orthorhombic Ir5La2B4 (Fmmm), V_B (q = 0) defect, simulation box of 33 atoms; HSEsol; density of states within about 0.4 eV of the Fermi level: 0.146 states/eV per atom
tetragonal Cu2PtFe (I-4m2), (100) face, thickness t = 7.4 Å; DFT-PBEsol; work function: 4.91 eV